## hexagonal ZrOsP (space group P-62m), point defect H_i
DFT-r2SCAN results
change of the cell's net moment with one H atom added: 0.00 μB

## tetragonal Er3Mg4 (space group I4/mmm), point defect H_i
DFT-r2SCAN results
remark: 4f moments left out
change of the cell's net moment with one H atom added: 0.44 μB

## SrInAs (space group Pnma), interstitial H
DFT-r2SCAN results
change of the cell's net moment with one H atom added: 0.00 μB

## orthorhombic HfTi2N4 (space group Cmcm), point defect H_i
DFT-r2SCAN results
change of the cell's net moment with one H atom added: 0.00 μB

## TaV2C2 (space group R-3m), interstitial H
DFT-r2SCAN results
change of the cell's net moment with one H atom added: 0.00 μB

## monoclinic Ti3Ni7 (space group C2/m), point defect H_i
OFR2 results
change of the cell's net moment with one H atom added: 0.00 μB

## tetragonal Tb4Pb2C (space group I4/mmm), point defect H_i
DFT-r2SCAN results
remark: 4f moments left out
change of the cell's net moment with one H atom added: 0.00 μB

## WC-type VN (space group P-6m2), interstitial H
DFT-r2SCAN results
change of the cell's net moment with one H atom added: 0.00 μB

## trigonal Ti6N (space group P-31m), point defect H_i
DFT-r2SCAN results
change of the cell's net moment with one H atom added: 0.00 μB

## monoclinic Ba2Zn2P3 (space group C2/m), point defect H_i
r2SCAN+rVV10 results
change of the cell's net moment with one H atom added: 0.00 μB